First-principles data

InGaZnO$_{4}$ (amorphous, quench rate = 270 K/ps), O atom (bonded to 2 In, 1 Ga and 1 Zn; 3.35 Å from the defect) at an O vacancy (charge +2; the missing O was bonded to 1 In, 1 Ga and 1 Zn; nearest metals Zn at 2.0 Å, In at 2.3 Å, Ga at 2.5 Å, Zn at 3.1 Å and In at 3.3 Å); r2SCAN (remark: such values missed their lab check; a learned potential made the glass; the sign means little, as η is near 1); C_Q (e²qQ/h) of ¹⁷O 0.97 MHz; EFG asymmetry parameter η 0.94